* α-cristobalite SiO2(101) with 4.9 single silanols per nm², band of the Si-O stretch of O bonded to Ir and Si (one mode per cell) at the reacting site after the step O-H* + Ir(MeCp)(chd) → O-Ir(chd)* + MeCpH (chd = 1,3-cyclohexadiene), 1.6 nm² cell: r2SCAN+rVV10 (remark: such values missed their lab check in r2SCAN+rVV10; the product may have lower forms) harmonic wavenumber 959 cm-1, harmonic wavenumber with D in place of H 963 cm-1